We ran PET-OMat-S (machine-learned potential) on AlGa4N2P3 (R3m, no. 160) and found that its lowest zone-centre optic mode frequency (negative when imaginary) is 58.31 1/cm.

We ran MACE-MPA-0 (machine-learned potential) on MgPbSSe (Cm, no. 8) and found that its lowest zone-centre optic mode frequency (negative when imaginary) is -53.85 1/cm.

We ran r2SCAN meta-GGA on Cd4S3Te (Pm, no. 6) and found that its lowest zone-centre optic mode frequency (negative when imaginary) is 30.69 1/cm.

We ran SevenNet-l3i5 (machine-learned potential) on Cu2STe (R3m, no. 160) and found that its lowest zone-centre optic mode frequency (negative when imaginary) is 21.24 1/cm.